F adsorbed on clean Cu(110), coverage 5.6 nm⁻², reaction F(g) → F(surface), 0.72 nm² cell by r2SCAN+rVV10 (remark: this method missed its lab check) -> mean reaction energy (from zero up to this coverage) -4.29 eV
rearranged form of bare β-Ga2O3(010), after replacing 7.3 O per nm² by 2 F each, reaction O(surface) + 2 HF(g) → 2 F(surface) + H2O(g), 1.37 nm² cell by RPA@PBEsol//r2SCAN+rVV10 (remark: not checked against measurements; a rebuilt layer, which a real surface needn't reach) -> mean reaction energy (from zero up to this coverage) -1.75 eV
restructured amorphous InGaZnO₄ bearing OH groups, of which 6.9 per nm² have been replaced with chlorine, reaction OH(surface) + HCl(g) → Cl(surface) + H2O(g), 1.16 nm² cell by HSE06//r2SCAN+rVV10 (remark: not checked against measurements; a rebuilt layer, which a real surface needn't reach; one patch of a glass that a learned potential made) -> mean reaction energy (from zero up to this coverage) -0.36 eV, mean reaction energy (from 5.2 per nm² up to this coverage) 0.10 eV
AlN(10-10), with one OH on each top Al and one H on each top N, after replacing 2.2 OH per nm² by F, reaction OH(surface) + HF(g) → F(surface) + H2O(g), 0.93 nm² cell by HSE06//r2SCAN+rVV10 (remark: not checked against measurements; the starting surface has a lower form) -> mean reaction energy (from zero up to this coverage) -0.48 eV, mean reaction energy (from 1.1 per nm² up to this coverage) -0.50 eV
hydroxylated rutile SnO2(110), with 4.7 terminal OH and 4.7 bridging OH per nm², after replacing 9.3 OH per nm² by Cl, reaction OH(surface) + 1/2 Cl2(g) → Cl(surface) + 1/2 O2(g) + 1/2 H2(g), 1.29 nm² cell by rev-vdW-DF2//r2SCAN+rVV10 (remark: not checked against measurements; sensitive to the slab's thickness) -> mean reaction energy (from zero up to this coverage) 1.59 eV
initially bare wurtzite ZnO(10-10), after replacing 4.5 O per nm² by S, reaction O(surface) + H2S(g) → S(surface) + H2O(g), 1.34 nm² cell by RPBE//r2SCAN+rVV10 (remark: not checked against measurements) -> mean reaction energy (from zero up to this coverage) -0.94 eV, mean reaction energy (from 3.0 per nm² up to this coverage) -0.63 eV
Cl adsorbed on clean Ir(111), coverage 7.9 nm⁻², reaction 1/2 Cl2(g) → Cl(surface), 0.76 nm² cell by r2SCAN+rVV10 (remark: this method missed its lab check) -> mean reaction energy (from zero up to this coverage) -1.87 eV, mean reaction energy (from 5.2 per nm² up to this coverage) -1.69 eV
Cl adsorbed on clean Ag(100), coverage 12.0 nm⁻², reaction 1/2 Cl2(g) → Cl(surface), 1.33 nm² cell by RPBE//r2SCAN+rVV10 (remark: r2SCAN+rVV10 missed its lab check; a rebuilt layer, which a real surface needn't reach) -> mean reaction energy (from zero up to this coverage) -0.99 eV, mean reaction energy (from 9.0 per nm² up to this coverage) -0.80 eV